Simulation summary

According to PBE, a (10-10) slab of 2H-ZnS (16.7 Å slab) has an average nearest-neighbor distance of 2.321 Å, a distance between the top and bottom atomic planes of the slab of 14.76 Å and a minimum nearest-neighbour distance of 2.223 Å.
At the PBEsol level, a (100) slab of BaNi2AsP in I4mm (4.0 Å slab) shows an average nearest-neighbor distance of 2.354 Å, a distance between the top and bottom atomic planes of the slab of 3.657 Å and a minimum nearest-neighbour distance of 2.144 Å.
At the r2SCAN level, a (11-20) slab of CaCuP in P6_3/mmc (8.0 Å slab) shows an average nearest-neighbor distance of 2.446 Å, a distance between the top and bottom atomic planes of the slab of 5.983 Å and a minimum nearest-neighbour distance of 2.211 Å.
At the PBEsol level, the (11-20) surface of FePtNi in P3m1 (5.3 Å film) shows an average nearest-neighbor distance of 2.413 Å, a distance between the top and bottom atomic planes of the slab of 3.989 Å and a minimum nearest-neighbour distance of 2.341 Å.
At the PBEsol level, a (100) slab of CdHgZnTe3 in Imm2 (4.5 Å slab) shows an average nearest-neighbor distance of 2.665 Å, a distance between the top and bottom atomic planes of the slab of 2.914 Å and a minimum nearest-neighbour distance of 2.566 Å.
According to PBEsol, a (110) slab of ordered PbS0.5Se0.5 in P2/m (3.7 Å slab) has an average nearest-neighbor distance of 2.673 Å, a distance between the top and bottom atomic planes of the slab of 3.135 Å and a minimum nearest-neighbour distance of 2.547 Å.
According to PBE, a (100) slab of RuSe2 in Pnnm (7.4 Å slab) has an average nearest-neighbor distance of 2.411 Å, a distance between the top and bottom atomic planes of the slab of 6.894 Å and a minimum nearest-neighbour distance of 2.362 Å.
According to PBEsol, a (001) slab of B20 CoSi (8.8 Å slab) has an average nearest-neighbor distance of 2.286 Å, a distance between the top and bottom atomic planes of the slab of 7.278 Å and a minimum nearest-neighbour distance of 2.263 Å.